First-principles data

formula; space group; method; formation energy from the elements [eV/atom]
C₁₆H₁₆ClNO₂; P-1; r²SCAN+rVV10; -0.14
MgAg₂Ga₅; Pbam; r2SCAN meta-GGA; 0.04
Ra2PtH4; I4/mmm; r2SCAN meta-GGA; -0.61
VCo₃; P6₃/mmc; r2SCAN meta-GGA; -0.04
Na₃Sr₃Bi₂Sb; P-62m; r²SCAN+rVV10; -0.95
Ca2PdSb; P21/m; r²SCAN+rVV10; -0.90
Mg₂Co₃As; R-3m; r2SCAN meta-GGA; -0.12
RbNa₂UBr₆; R3; r²SCAN+U; -1.84
La₂Pd₄Zn₅; Fmmm; r2SCAN meta-GGA; -0.65
Sc₂HfIr₃; Cmmm; r2SCAN meta-GGA; -1.09
Ce₆S₅Cl; C2/m; r2SCAN meta-GGA; -2.25
Cs₂PrSmSe₄; P2/m; r²SCAN+rVV10; -2.03